We ran r2SCAN shifted to the HSE06 gap on Zr2Pt2SnGe [Pm] and found that its static refractive index n(0) is 3.91, its high-frequency dielectric constant ε∞ is 15.3, its index of refraction at 589 nm is 5.06, its double refraction at long wavelengths is 0.002, its birefringence at a wavelength of 589 nm is 0.014 and its energy at which direct absorption first reaches 1 per micrometre is 2.12 eV.

When V3O2F6 [P-1] is calculated with r2SCAN+U shifted to the HSE06 gap, the static refractive index n(0) is 1.99, the high-frequency dielectric constant ε∞ is 3.96, the index of refraction at 589 nm is 2.31, the double refraction at long wavelengths is 0.272, the birefringence at a wavelength of 589 nm is 0.664 and the energy at which direct absorption first reaches 1 per micrometre is 2.25 eV.

When CuPdSbSe3 [P212121] is calculated with r2SCAN shifted to the HSE06 gap, the static refractive index n(0) is 4.05, the high-frequency dielectric constant ε∞ is 16.4, the index of refraction at 589 nm is 4.19, the double refraction at long wavelengths is 0.582, the birefringence at a wavelength of 589 nm is 0.948 and the energy at which direct absorption first reaches 1 per micrometre is 1.30 eV.

When Ce2NI3 [C2/m] is calculated with r2SCAN+rVV10 shifted to the HSE06 gap, the static refractive index n(0) is 2.36, the high-frequency dielectric constant ε∞ is 5.57, the index of refraction at 589 nm is 2.08, the double refraction at long wavelengths is 0.283, the birefringence at a wavelength of 589 nm is 0.321 and the energy at which direct absorption first reaches 1 per micrometre is 1.60 eV.

When LaMnInSe3 [Cmcm] is calculated with r2SCAN+rVV10 shifted to the HSE06 gap, the static refractive index n(0) is 2.73, the high-frequency dielectric constant ε∞ is 7.46, the index of refraction at 589 nm is 3.14, the double refraction at long wavelengths is 0.146, the birefringence at a wavelength of 589 nm is 0.150 and the energy at which direct absorption first reaches 1 per micrometre is 2.25 eV.

When C4H16As2N2O8 [P21/c] is calculated with r2SCAN+rVV10 shifted to the HSE06 gap, the static refractive index n(0) is 1.61, the high-frequency dielectric constant ε∞ is 2.61, the index of refraction at 589 nm is 1.63, the double refraction at long wavelengths is 0.005, the birefringence at a wavelength of 589 nm is 0.005 and the Abbe no. is 66.

When Ra2CuO2Cl [R-3m] is calculated with r2SCAN+rVV10 shifted to the HSE06 gap, the static refractive index n(0) is 1.84, the high-frequency dielectric constant ε∞ is 3.37, the index of refraction at 589 nm is 1.88, the double refraction at long wavelengths is 0.057, the birefringence at a wavelength of 589 nm is 0.072 and the Abbe no. is 23.

When Rb2TcBr4F2 [C2/m] is calculated with r2SCAN+rVV10 shifted to the HSE06 gap, the static refractive index n(0) is 1.86, the high-frequency dielectric constant ε∞ is 3.47, the index of refraction at 589 nm is 1.94, the double refraction at long wavelengths is 0.251, the birefringence at a wavelength of 589 nm is 0.328 and the Abbe no. is 13.

We ran r2SCAN shifted to the HSE06 gap on Gd2GeO5 [Pnma] and found that its static refractive index n(0) is 1.92, its high-frequency dielectric constant ε∞ is 3.68, its index of refraction at 589 nm is 1.95, its double refraction at long wavelengths is 0.017, its birefringence at a wavelength of 589 nm is 0.019 and its Abbe no. is 46. Measurements on Gd2GeO5 (P21/c) find a refractive index of 1.941.

When Mn3VI8 [R-3m] is calculated with r2SCAN+U+rVV10 shifted to the HSE06 gap, the static refractive index n(0) is 2.17, the high-frequency dielectric constant ε∞ is 4.71, the index of refraction at 589 nm is 2.26, the double refraction at long wavelengths is 0.064, the birefringence at a wavelength of 589 nm is 0.078 and the Abbe no. is 19.

We ran r2SCAN shifted to the HSE06 gap on NaCuF5 [C2/c] and found that its static refractive index n(0) is 2.13, its high-frequency dielectric constant ε∞ is 4.53, its index of refraction at 589 nm is 2.75, its double refraction at long wavelengths is 0.773, its birefringence at a wavelength of 589 nm is 1.898 and its energy at which direct absorption first reaches 1 per micrometre is 2.50 eV.

We ran r2SCAN+rVV10 shifted to the HSE06 gap on Cs2In6Ge3Te14 [P-3m1] and found that its static refractive index n(0) is 2.79, its high-frequency dielectric constant ε∞ is 7.76, its index of refraction at 589 nm is 3.26, its double refraction at long wavelengths is 0.038, its birefringence at a wavelength of 589 nm is 0.077 and its energy at which direct absorption first reaches 1 per micrometre is 1.92 eV.

We ran r2SCAN shifted to the HSE06 gap on AgReF6 [R-3] and found that its static refractive index n(0) is 1.76, its high-frequency dielectric constant ε∞ is 3.10, its index of refraction at 589 nm is 1.06, its double refraction at long wavelengths is 0.202, its birefringence at a wavelength of 589 nm is 0.586 and its energy at which direct absorption first reaches 1 per micrometre is 1.78 eV.

We ran r2SCAN shifted to the HSE06 gap on K2Li2HfSe4 [C2/m] and found that its static refractive index n(0) is 2.34, its high-frequency dielectric constant ε∞ is 5.49, its index of refraction at 589 nm is 2.66, its double refraction at long wavelengths is 0.182, its birefringence at a wavelength of 589 nm is 0.486 and its energy at which direct absorption first reaches 1 per micrometre is 1.93 eV.

We ran r2SCAN+U shifted to the HSE06 gap on SrEuVO2Br2 [I4mm] and found that its static refractive index n(0) is 2.02, its high-frequency dielectric constant ε∞ is 4.07, its index of refraction at 589 nm is 2.10, its double refraction at long wavelengths is 0.001, its birefringence at a wavelength of 589 nm is 0.013 and its energy at which direct absorption first reaches 1 per micrometre is 2.59 eV.

We ran r2SCAN shifted to the HSE06 gap + spin-orbit coupling on Na4PbF6 [Cmcm] and found that its static refractive index n(0) is 1.54, its high-frequency dielectric constant ε∞ is 2.38, its index of refraction at 589 nm is 1.56, its double refraction at long wavelengths is 0.031, its birefringence at a wavelength of 589 nm is 0.033 and its Abbe no. is 37.